First-principles data

formula & symmetry & system & method & remark & result \\
\hline
orthorhombic SnPtTe & Pca21 & neutral tin vacancy (V_Sn), 24-atom simulation cell & HSE12 & - & DOS near E_F (about ±0.4 eV) 0.128 states/eV per atom \\
MgScAu4Al2 & R-3m & neutral Au-on-Al antisite, 32-atom cell & DFT-LDA & - & DOS near E_F (about ±0.4 eV) 0.395 states/eV per atom \\
orthorhombic Au5Pd2Mg & Pbam & silver substituting for palladium (Ag_Pd), site fraction 1/8 & hybrid DFT (HSE06) & - & DOS near E_F (about ±0.4 eV) 0.218 states/eV per atom \\
rhombohedral NiLi2O6I & R3 & neutral nickel vacancy (V_Ni), 40-atom simulation cell & DFT (PBEsol) & - & DOS near E_F (about ±0.4 eV) 0.301 states/eV per atom; total spin magnetic moment of the cell 0.000 μ_B; largest local spin magnetic moment μ_spin 0.000 μ_B \\
RbO8 & P4/mmm & neutral H interstitial, 36-atom cell & DFT-LDA & - & DOS near E_F (about ±0.4 eV) 0.382 states/eV per atom \\
tetragonal MnW2B2 & P4/mbm & - & DFT (PBEsol) & not the ground state & DOS near E_F (about ±0.4 eV) 0.539 states/eV per atom; spin polarization ratio near the Fermi energy 17.56 %; largest local spin magnetic moment μ_spin 1.748 μ_B \\
trigonal Cu7Co7Ru2 & P3m1 & iridium substituting for cobalt (Ir_Co) (site 5 of 7), 14.3% Ir doping & DFT (PBEsol) & - & DOS near E_F (about ±0.4 eV) 0.836 states/eV per atom; spin polarization ratio near the Fermi energy -31.19 %; total spin magnetic moment of the cell 9.225 μ_B; largest local spin magnetic moment μ_spin 1.708 μ_B \\
Hf4CN & I41md & - & MVS & - & DOS near E_F (about ±0.4 eV) 0.384 states/eV per atom \\
hexagonal Zn2Ta & P63/mmc & lithium substituting for zinc (Li_Zn) (6-fold site), site fraction 1/24 & hybrid DFT (HSE06) & - & DOS near E_F (about ±0.4 eV) 0.471 states/eV per atom \\
Co3NiAg2Al15 & Cm & - & DFT (r2SCAN) & - & DOS near E_F (about ±0.4 eV) 0.371 states/eV per atom; spin polarization ratio near the Fermi energy -14.82 %; largest local spin magnetic moment μ_spin 1.008 μ_B \\
tetragonal Al3Ru2 & I4/mmm & copper substituting for aluminum (Cu_Al) (next to 6 Al and 8 Ru), site fraction 1/15 & hybrid DFT (HSE06) & - & DOS near E_F (about ±0.4 eV) 0.219 states/eV per atom \\
Ca2MgCu2 & P-3m1 & Pb substituting for Mg, 1 in 6 & DFT-LDA & - & DOS near E_F (about ±0.4 eV) 0.657 states/eV per atom \\
hexagonal magnesium diboride & - & zirconium substituting for magnesium (Zr_Mg), 4.17% Zr doping & hybrid DFT (HSE06) & - & DOS near E_F (about ±0.4 eV) 0.175 states/eV per atom \\
trigonal SnCu2SrSb2 & P-3m1 & phosphorus substituting for antimony (P_Sb), site fraction 1/8 & r²SCAN+SOC & - & DOS near E_F (about ±0.4 eV) 0.192 states/eV per atom \\
rhombohedral ordered Sr0.5Ca0.5F & R-3m & - & DFT (PBEsol) & doubtful: the average over energy may be far from the value at the Fermi level itself, and can even change the other way & DOS near E_F (about ±0.4 eV) 0.333 states/eV per atom \\
rhombohedral Sc6Mg3O & R-3m & - & optB88-vdW & - & DOS near E_F (about ±0.4 eV) 1.311 states/eV per atom \\
pyrochlore manganese pyroantimonate & - & fluorine substituting for oxygen (F_O) (4-fold site), site fraction 1/28 & DFT (PBEsol) & not the ground state; doubtful: the moment doesn't fit the electron count, so bands are partly filled on this k-mesh & DOS near E_F (about ±0.4 eV) 0.045 states/eV per atom; spin polarization ratio near the Fermi energy -3.75 %; total spin magnetic moment of the cell 39.99 μ_B; largest local spin magnetic moment μ_spin 4.353 μ_B \\
orthorhombic Co2Sc3Si3 & Cmcm & - & hybrid DFT (HSE06) & - & DOS near E_F (about ±0.4 eV) 0.397 states/eV per atom \\
TiNb2WC2 & Pm & N substituting for C (next to 5 Nb and 1 Ti), 1 in 8 & DFT (PBEsol) & - & DOS near E_F (about ±0.4 eV) 0.481 states/eV per atom \\
cubic AlPt3 & - & silicon substituting for platinum (Si_Pt), 4.17% Si doping & DFT (r2SCAN) & - & DOS near E_F (about ±0.4 eV) 0.393 states/eV per atom \\
monoclinic Ge2Si3C3 & Pm & aluminum substituting for carbon (Al_C) (site 1 of 3), site fraction 1/12 & DFT (r2SCAN) & - & DOS near E_F (about ±0.4 eV) 0.092 states/eV per atom \\
tetragonal Ni4PdPtFe6 & P4mm & - & DFT-LDA & - & DOS near E_F (about ±0.4 eV) 0.971 states/eV per atom; spin polarization ratio near the Fermi energy -30.73 %; largest local spin magnetic moment μ_spin 2.580 μ_B \\
monoclinic Sn2La4O & P21/m & - & BEEF-vdW & - & DOS near E_F (about ±0.4 eV) 0.893 states/eV per atom \\
tetragonal InPt2Mg & P4/mmm & - & WC & - & DOS near E_F (about ±0.4 eV) 0.303 states/eV per atom \\